Relaxed structures from a DFT study of S at the (10-13)[1-210] symmetric tilt grain boundary in hcp Ru

They can include metastable forms and reference structures, such as a clean host or a free molecule. Learned potentials proposed many of the starting structures, and made any amorphous part.

A bicrystal and its third vector (Ru131S), relaxed in r2SCAN:
132
Lattice="8.1123 0 0 4.0562 8.2173 -0.0042 0 -0.0138 26.9299" pbc="T T T"
Ru 2.028 3.549 0
Ru 4.731 3.549 0
Ru 7.436 3.55 -0.004
Ru 4.733 7.321 -0.001
Ru 7.436 7.322 0.002
Ru 10.139 7.321 -0.001
Ru 2.029 1.071 1.257
Ru 4.73 1.071 1.257
Ru 7.436 1.072 1.258
Ru 3.38 5.483 1.334
Ru 6.086 5.486 1.334
Ru 8.786 5.486 1.334
Ru 3.38 3.083 2.323
Ru 6.083 3.081 2.325
Ru 8.788 3.081 2.325
Ru 4.732 7.542 2.617
Ru 7.436 7.542 2.62
Ru 10.14 7.542 2.617
Ru 4.731 5.101 3.573
Ru 7.436 5.1 3.577
Ru 10.141 5.101 3.573
Ru 2.027 1.345 3.841
Ru 4.732 1.345 3.841
Ru 7.436 1.348 3.842
Ru 6.082 7.103 4.818
Ru 8.79 7.103 4.818
Ru 11.492 7.102 4.821
Ru 3.38 3.331 5.016
Ru 6.085 3.339 4.999
Ru 8.787 3.339 4.999
Ru 0.676 0.887 6.041
Ru 3.38 0.89 6.039
Ru 6.084 0.887 6.041
Ru 4.733 5.331 6.225
Ru 7.436 5.332 6.23
Ru 10.139 5.331 6.225
Ru 2.028 2.895 7.242
Ru 4.732 2.895 7.242
Ru 7.436 2.895 7.243
Ru 6.087 7.324 7.445
Ru 8.785 7.324 7.445
Ru 11.492 7.323 7.449
Ru 3.38 4.876 8.479
Ru 6.081 4.886 8.474
Ru 8.791 4.886 8.475
Ru 0.681 1.12 8.653
Ru 3.38 1.119 8.673
Ru 6.079 1.12 8.653
Ru 4.735 6.885 9.635
Ru 10.137 6.885 9.635
Ru 7.436 6.905 9.662
Ru 2.025 3.113 9.888
Ru 4.735 3.113 9.888
Ru 7.436 3.127 9.895
Ru 7.436 0.706 10.836
Ru 2.028 0.68 10.855
Ru 4.732 0.68 10.855
Ru 3.38 5.118 11.153
Ru 6.052 5.124 11.156
Ru 8.82 5.124 11.156
Ru 3.38 2.694 12.133
Ru 6.086 2.722 12.128
Ru 8.786 2.722 12.128
S 7.436 6.698 12.231
Ru 4.647 7.14 12.211
Ru 10.225 7.14 12.211
Ru 1.993 0.923 13.485
Ru 4.767 0.923 13.485
Ru 7.436 0.889 13.455
Ru 7.436 4.592 13.507
Ru 4.722 4.651 13.486
Ru 10.15 4.651 13.486
Ru 7.436 7.122 14.59
Ru 4.735 7.119 14.71
Ru 10.137 7.118 14.71
Ru 3.38 2.705 14.8
Ru 6.072 2.694 14.794
Ru 8.8 2.694 14.794
Ru 3.38 5.112 15.793
Ru 6.076 5.106 15.785
Ru 8.796 5.106 15.785
Ru 2.034 0.641 16.063
Ru 4.726 0.641 16.063
Ru 7.436 0.651 16.079
Ru 2.027 3.093 17.046
Ru 4.733 3.093 17.046
Ru 7.436 3.09 17.029
Ru 7.436 6.854 17.239
Ru 4.734 6.853 17.297
Ru 10.139 6.853 17.297
Ru 0.681 1.091 18.273
Ru 3.38 1.094 18.272
Ru 6.078 1.091 18.273
Ru 3.38 4.859 18.463
Ru 6.089 4.855 18.451
Ru 8.783 4.855 18.451
Ru 6.092 7.299 19.479
Ru 8.78 7.299 19.479
Ru 11.492 7.296 19.485
Ru 2.026 2.866 19.686
Ru 4.734 2.866 19.686
Ru 7.436 2.864 19.689
Ru 4.734 5.306 20.704
Ru 7.436 5.3 20.697
Ru 10.138 5.306 20.704
Ru 0.675 0.863 20.895
Ru 3.38 0.866 20.897
Ru 6.084 0.863 20.895
Ru 3.38 3.31 21.928
Ru 6.084 3.309 21.929
Ru 8.788 3.309 21.929
Ru 6.084 7.075 22.108
Ru 8.788 7.075 22.108
Ru 11.492 7.074 22.111
Ru 2.028 1.315 23.088
Ru 4.731 1.315 23.088
Ru 7.436 1.316 23.088
Ru 4.733 5.072 23.355
Ru 7.436 5.071 23.356
Ru 10.139 5.072 23.355
Ru 4.733 7.514 24.313
Ru 7.436 7.513 24.309
Ru 10.139 7.514 24.313
Ru 3.38 3.053 24.603
Ru 6.084 3.055 24.606
Ru 8.788 3.055 24.606
Ru 3.38 5.458 25.598
Ru 6.083 5.458 25.599
Ru 8.789 5.458 25.599
Ru 2.029 1.043 25.673
Ru 4.73 1.043 25.673
Ru 7.436 1.043 25.674

A bicrystal and its third vector (Ru87S), relaxed in r2SCAN:
88
Lattice="5.4082 0 0.0063 1.3521 8.2173 -0.0012 0.0315 -0.009 26.8997" pbc="T T T"
Ru 2.037 3.546 0
Ru 2.042 7.32 0.004
Ru 4.744 7.319 0.008
Ru 2.041 1.069 1.259
Ru 4.746 1.07 1.258
Ru 3.391 5.481 1.335
Ru 6.096 5.484 1.339
Ru 0.687 3.08 2.33
Ru 3.393 3.082 2.327
Ru 2.039 7.541 2.622
Ru 4.743 7.54 2.627
Ru 2.041 5.099 3.573
Ru 4.744 5.099 3.577
Ru 2.038 1.344 3.845
Ru 4.744 1.344 3.844
Ru 3.391 7.101 4.821
Ru 6.096 7.1 4.828
Ru 0.688 3.338 5.001
Ru 3.39 3.329 5.012
Ru 3.396 0.885 6.042
Ru 0.688 0.879 6.053
Ru 2.04 5.331 6.227
Ru 4.741 5.327 6.232
Ru 2.046 2.893 7.244
Ru 4.74 2.891 7.237
Ru 3.4 7.331 7.45
Ru 6.096 7.316 7.467
Ru 3.393 4.895 8.473
Ru 6.093 4.878 8.466
Ru 0.685 1.118 8.658
Ru 3.385 1.111 8.665
Ru 2.039 6.881 9.643
Ru 4.776 6.903 9.69
Ru 2.036 3.132 9.891
Ru 4.731 3.143 9.868
Ru 4.727 0.719 10.818
Ru 2.047 0.634 10.874
Ru 6.13 5.058 11.098
Ru 3.42 5.129 11.167
Ru 0.713 2.71 12.112
Ru 3.424 2.711 12.132
Ru 1.716 7.081 12.237
S 3.974 7.045 12.31
Ru 2.064 0.968 13.496
Ru 4.803 0.953 13.466
Ru 2.051 4.629 13.486
Ru 4.8 4.596 13.497
Ru 4.834 7.091 14.459
Ru 2.143 7.117 14.708
Ru 0.718 2.707 14.771
Ru 3.437 2.713 14.794
Ru 3.446 5.11 15.768
Ru 6.148 5.116 15.762
Ru 4.806 0.648 16.045
Ru 2.121 0.64 16.052
Ru 2.098 3.104 17.021
Ru 4.805 3.098 17.028
Ru 4.807 6.872 17.217
Ru 2.099 6.863 17.271
Ru 0.752 1.102 18.248
Ru 3.458 1.098 18.246
Ru 3.457 4.865 18.426
Ru 6.154 4.867 18.435
Ru 3.459 7.304 19.452
Ru 6.147 7.303 19.457
Ru 2.104 2.874 19.66
Ru 4.807 2.873 19.666
Ru 2.103 5.313 20.676
Ru 4.806 5.311 20.682
Ru 0.751 0.865 20.862
Ru 3.454 0.872 20.869
Ru 0.751 3.317 21.902
Ru 3.455 3.315 21.9
Ru 3.454 7.082 22.081
Ru 6.159 7.08 22.085
Ru 2.103 1.324 23.061
Ru 4.808 1.321 23.059
Ru 2.102 5.079 23.33
Ru 4.808 5.079 23.338
Ru 2.101 7.521 24.284
Ru 4.807 7.522 24.287
Ru 0.751 3.064 24.578
Ru 3.456 3.064 24.579
Ru 2.102 1.05 25.645
Ru 4.805 1.051 25.646
Ru 3.455 5.463 25.571
Ru 6.161 5.466 25.58
Ru 4.773 3.537 26.901
